At the TASK on r2SCAN geometries level, Ti-doped InGaZnO4 (R3m, 25% of Ga sites substituted, 3.1×10²¹ cm⁻³) (Ga and Zn ordered into separate layers, periodic impurities in the neutral charge state, lattice vectors from r2SCAN before doping, SOC off) (remark: not checked against measurements; one dopant per cell can't show mixed charge states; dopant states pin the Fermi level, so the carrier count is an estimate) shows a number of free electrons per dopant of 0.39.